Compound	Symmetry	Case	Theory	Remark	Result
amorphous InGaZnO4 (cooled at 270 K/ps)	-	O atom (neighbours Zn at 1.91 Å (which has 4 O), Zn at 1.92 Å (4 O), Zn at 1.97 Å (4 O), Zn at 2.08 Å (4 O)), defect-free, quenched sample 2, 1 eV broadening, energy scale calibrated to ZnO's measured peak	r2SCAN with a full core hole	not checked against measurements; a learned potential made the glass	cross section at the 1st of 3 maxima in the O K-edge NEXAFS spectrum 1.41 Mb; O K-edge XAS peak cross-section (peak 2 of 3) 0.74 Mb; σ_abs at the 3rd of 3 O K-edge peaks 0.53 Mb
α-quartz SiO2	P3221	B on Si's site next to interstitial K, charge 0, C1 symmetry	RPBE at r2SCAN's lattice	the structure may be metastable in r2SCAN	average B–O bond length over 2 bonds to the defect B 1.442 Å